First-principles data

| compound | space group | case | functional | remark | result |
|---|---|---|---|---|---|
| AlN(10-10), with one NH2 on each top Al and one H on each top N | - | band of the symmetric N-H stretch of weakly hydrogen-bonded NH2 bonded to Al (6 modes per cell), 0.9 nm² cell | rev-vdW-DF2 | not checked against measurements | infrared intensity (per cell, field normal to the surface) 1.1 km/mol |
| interstitial H near Si₃N₄ on polar Al₀.₂₅Ga₀.₇₅N faces | - | 1.2 Å into the Al0.25Ga0.75N from interface 1, the metal face, (0001), of Al0.25Ga0.75N against Si3N4, bonded to 1 N at charge +1, bonded to 2 Al + 1 Ga at charge -1, Fermi level at the VBM of Al0.25Ga0.75N, against H2 molecules | HSE06 | one site in one model; not checked against measurements | formation energy (charge +1) -1.02 eV |
| adsorbate-free Rh (111) facet | - | Co atom (bonded to 5 C; one of 2 alike) of intact adsorbed dicobalt hexacarbonyl tert-butylacetylene, surface concentration Γ = 1.01 nm⁻² | PBEsol ΔSCF on r²SCAN+rVV10 geometries | not checked against measurements; at best metastable, as a reacted form is lower; less sure for a transition metal in a compound | core-level Co 2p3/2 binding-energy shift (relative to Co bonded to 5 C and Co in gaseous CCTBA, after adding the adsorbate-free surface's work function) -2.03 eV |
| dissociation of an isolated SeH(NCO) molecule into Se(NCO) and H⁻ upon capture of a free electron | - | - | B2GP-PLYP-D3(BJ)//ωB97X-D3(BJ) | not checked against measurements | thermochemical threshold energy at 0 K 2.39 eV |
| β-Si3N4 | P63/m | Ge on N's site, on the N site with 3 Si neighbours at a mean 1.73 Å, net spin 0 μB at charge +3 and 1 μB at charge +2, in a metastable form at charge +3 | HISS | one charge is never the lowest (negative U) | mass-weighted displacement ΔQ between the charge states (+3/+2) 4.75 amu^½ Å; largest displacement of an atom between the charge states (+3/+2) 0.64 Å |
| HfO₂:Ca (Pca2₁, 6.25% cation-site substitution, 3.12% of O sites vacant for charge balance) | - | film orientation (111), 0% biaxial strain, Hf₃₀Ca₂O₆₂ simulation cell, one quasi-random structure | LDA | not checked against measurements | mean static permittivity (at fixed strain) 20.9; static permittivity normal to the film (at fixed strain) 21.4; mean optical permittivity 5.02; static permittivity along the long axis a (at fixed strain) 18.8; static permittivity along b (at fixed strain) 22.0; static permittivity along the polar axis c (at fixed strain) 21.8 |
| reaction AsH(SiH₃)(g) + e⁻ → As(SiH₃)⁻(g) + H(g) | - | - | r²SCAN-D4//ωB97X-D3(BJ) | not checked against measurements | thermochemical threshold energy at 0 K 1.32 eV |
| Si adatom on MnP-structured RhSi(010) with mixed Rh–Si termination | - | ideal bulk-truncated surface | r2SCAN | not checked against measurements | Vineyard attempt frequency (across [100]) 4.1 THz; magnitude of the saddle's imaginary frequency (across [100]) 3.7 THz |
| adsorbed tungsten cluster of 6 atoms on single-layer MoSe₂ | - | minimum-energy configuration found, non-reacted with the surface | PBEsol | the same calculation in r2SCAN+rVV10 missed its lab check; rests on an intact structure that is metastable against reacting with the surface | binding energy per atom against isolated adatoms (positive if bound) 3.95 eV; energy to detach one atom as an isolated adatom 5.71 eV; energy to split into adsorbed clusters of 4 and 2 atoms 6.70 eV; energy to split into adsorbed clusters of 3 and 3 atoms 7.58 eV |
| cubic germanium | Fd3̄m | fully relaxed (001)[110] shear deformation | r2SCAN | - | lowest phonon frequency (over a small supercell's wavevectors without the translations, negative if imaginary, at 24.5% shear strain) 1.81 THz |
| Ru2Al3 | I4/mmm | randomly placed Ru atoms on Al sites, 3.0 per 100 lattice sites, or 5% of the Al sites | LDA on PBEsol geometries | run without spin, though such a defect may be magnetic | density of states at the Fermi level 0.41 states/(eV atom) |
| amorphous gallium-zinc oxide (5:1 Ga:Zn) | - | Ga atom (neighbours O at 1.82, 1.83 and 1.89 Å; nearest metal Ga at 2.72 Å; 1.71 Å from the defect) with the most spin in its sphere at an O vacancy (charge +1; the missing O was bonded to 3 Ga; nearest metals Ga at 1.6 Å, Ga at 1.7 Å, Ga at 2.6 Å, Ga at 3.3 Å and Ga at 3.4 Å) | LAK on r²SCAN geometries | not checked against measurements; a learned potential made the glass; the structure isn't a minimum in HSE06; the isotropic part lacks core polarization; this form is never the stable one in HSE06 | isotropic ⁶⁹Ga hyperfine coupling 921 MHz; principal ⁶⁹Ga hyperfine value (smallest in size) 858 MHz; principal ⁶⁹Ga hyperfine value (middle in size) 860 MHz; principal ⁶⁹Ga hyperfine value (largest in size) 1047 MHz |
| monoclinic IGZO | P2/m | N_O-Li_Zn, cations ordered, energetically most favourable configuration at each charge | HSE06 | the pair may not be bound; not checked against measurements | lowest principal value of the elastic dipole (positive if it expands the crystal) (charge -2, Fermi level at the valence band top) -6.5 eV; middle principal value of the elastic dipole (positive if it expands the crystal) (charge -2, Fermi level at the valence band top) 0.6 eV; highest principal value of the elastic dipole (positive if it expands the crystal) (charge -2, Fermi level at the valence band top) 4.5 eV |
| amorphous oxide with a metal composition of In:Ga:Zn = 4:2:3 | - | O atom (bonded to 4 In at 2.15 to 2.36 Å), quenched, defect-free, sample ID 5 | r²SCAN with semicore states | such values missed their lab check; a learned potential made the glass | quadrupole coupling C_Q of ¹⁷O 2.66 MHz |
| the reaction Al(CH3CH(CH2)CH3)I2* → AlI2* + CH3CH(CH2)CH3* on Al-terminated Al3Ti(110) | - | - | rev-vdW-DF2 | this method missed its lab check | energy of the transition state relative to the gas-phase reactant -1.74 eV |
| Cl atom loss from gaseous NbFCl₃ to form NbFCl₂ | - | - | ωB97M-V//ωB97X-D3(BJ) | not checked against measurements | bond dissociation energy at 0 K 3.99 eV |
| the (110) surface of rutile (P42/mnm) TiO2 | - | bare, lowest termination found | r²SCAN+rVV10 | not checked against measurements | surface energy 0.89 J/m² |
| gas-phase reaction Sn(NMe2)4 + H2S → Sn(NMe2)3(SH) + HNMe2 | - | - | PBE0-D3(BJ) | not checked against measurements; the reactants first form a complex; the barrier from the reactants' complex may be much higher | activation enthalpy at 298 K (one step, from separated reactants) -19.6 kJ/mol; activation entropy at 298 K and 1 bar (one step, from separated reactants) -132 J/(mol K) |
| InCl₃ + clean bixbyite In₂O₃(111) system | - | molecular adsorption, coverage 0.56 nm⁻² | r²SCAN+rVV10 | - | net Bader charge on the adsorbate -0.11 e; vacuum level shift on adsorption 0.57 eV |
| the gas-phase dissociative ionization e⁻ + C2F5COF → CF2CF2CFO + F⁺ + 2 e⁻ | - | parent molecule: pentafluoropropionyl fluoride | B2GP-PLYP-D3(BJ)//ωB97X-D3(BJ) | this method's mean absolute error is over its lab check's limit | thermochemical threshold energy at 0 K 22.56 eV |
| gaseous TaF5(SMe2)⁺ | - | doublet, in loosely held pieces, cation of: (dimethyl sulfide)pentafluorotantalum | ωB97X-D3(BJ) | - | shortest Ta-F distance 1.840 Å; Ta-S distance 4.531 Å |
| polar orthorhombic (Pca21) HfO₂ with Ce on 6.25% of the cation sites | - | (111)-oriented film at -2% epitaxial strain, biaxial, one Hf₃₀Ce₂O₆₄ special quasirandom structure, uniform switching in which polar layers become spacers and vice versa | LDA | the same calculation in r2SCAN+rVV10 missed its lab check; real films switch at far lower fields | intrinsic coercive field from the path's steepest slope (forward) 12.7 MV/cm; intrinsic coercive field from the path's steepest slope (backward) 12.7 MV/cm |
| gaseous GeH3(OtBu) | - | name: (tert-butoxy)germane | binary-encounter-Bethe (BEB) theory on Hartree-Fock orbitals with an ωB97M-V threshold | not checked against measurements | total electron-impact ionization cross section at 10 eV 0.0412 Å²; total electron-impact ionization cross section at 12 eV 0.297 Å²; total electron-impact ionization cross section at 15 eV 1.48 Å²; total electron-impact ionization cross section at 20 eV 4.99 Å²; total electron-impact ionization cross section at 30 eV 10.4 Å²; total electron-impact ionization cross section at 50 eV 15.0 Å² |
| RuCl₂(CO)(a) → RuCl₂(a) + CO(a) at the Al-terminated RuAl(100) surface | - | - | optB88-vdW//rev-vdW-DF2 | this method puts whole depositions too far uphill | reaction energy (each species adsorbed separately) 1.59 eV |